crystal	symmetry	system	method	result
CdSnAs2	No. 40	(001) plane strained biaxially by +1.5%, remaining dimensions unchanged	r2SCAN	mean distance to the nearest neighbour 2.629 Å; shortest distance from Sn to its first shell of neighbours 2.563 Å; longest distance from Sn to its first shell of neighbours 2.752 Å
InGaCrAlO6	No. 146	moments aligned ↑↑↓	PBEsol	mean distance to the nearest neighbour 1.940 Å
Mg4WTe3O16	No. 5	(001) plane strained biaxially by -3%, remaining dimensions unchanged	HSE06	mean distance to the nearest neighbour 1.879 Å; shortest distance from Te to its first shell of neighbours 1.817 Å; longest distance from Te to its first shell of neighbours 1.992 Å
LaLuO3	No. 156	uniaxially strained by +1.5% along [11-20], zero transverse strain	PBEsol	mean distance to the nearest neighbour 2.275 Å; shortest distance from O to its first shell of neighbours 2.140 Å; longest distance from O to its first shell of neighbours 3.094 Å
güggenite (MgCu2O3)	-	shear strain of +3% between the [100] and [001] directions	r2SCAN	mean distance to the nearest neighbour 1.934 Å; shortest distance from O to its first shell of neighbours 1.904 Å; longest distance from O to its first shell of neighbours 2.145 Å
CoPdSi	No. 129	fixed PdPtSi cell	r2SCAN	mean distance to the nearest neighbour 2.432 Å; mean distance from the Co site to its 4 nearest neighbours 2.344 Å
ReFe2Al	F-43m	on the lattice of MnFe2Al	r2SCAN	mean distance to the nearest neighbour 2.536 Å; mean distance from the Re site to its 8 nearest neighbours 2.536 Å
Ba2FeO5	I4mm	spins up-up-down	PBEsol	mean distance to the nearest neighbour 1.981 Å
YMn2SnSi	I4mm	+2% uniaxial strain along [110], other dimensions held	PBEsol	mean distance to the nearest neighbour 2.533 Å; shortest distance from Si to its first shell of neighbours 2.346 Å; longest distance from Si to its first shell of neighbours 2.346 Å
NiAs-type ScTe	No. 194	uniaxially strained by -2.4% along [11-20], zero transverse strain	r2SCAN	mean distance to the nearest neighbour 2.926 Å; shortest distance from Sc to its first shell of neighbours 2.926 Å; longest distance from Sc to its first shell of neighbours 2.938 Å
Nb4TeS7	No. 156	shear strain of +3.38% between the [11-20] and [0001] directions	r2SCAN+D3(BJ)	mean distance to the nearest neighbour 2.493 Å; shortest distance from Nb to its first shell of neighbours 2.459 Å; longest distance from Nb to its first shell of neighbours 2.791 Å
CdPb4S5	No. 139	fixed CdPb4Se5 cell	HSE06	mean distance to the nearest neighbour 2.654 Å; mean distance from the S site to its 6 nearest neighbours 3.052 Å